DFT results

When the half-Heusler LiMgSb(331) surface (space group F-43m) is calculated with r2SCAN+rVV10, the specific surface energy is 0.65 J/m^2.
We ran r2SCAN+rVV10 on Cd5Al4S11 (space group C2) and found that its mean atomic volume is 23.0 Å³/atom.
We ran the study of adsorption in HSE06+D4 (starting from r2SCAN's structures) on the chalcopyrite ZnSiAs₂(110) surface and found that its adsorption energy E_ads of CO calculated using HSE06 with the D4 dispersion correction is -0.49 eV.
We ran DFT (r2SCAN) on the (021) surface of Ti2Fe4AlSiH (space group Pmmm) (no spin) and found that its specific surface energy is 2.88 J/m^2.